compound	space group	theory	result
WMoSe3S	P3m1	r2SCAN+rVV10	theoretical direct band gap with SOC 0.59 eV
Sr2YbAsCl3	P4/mmm, no. 123	r2SCAN+rVV10	formation energy -2.32 eV per atom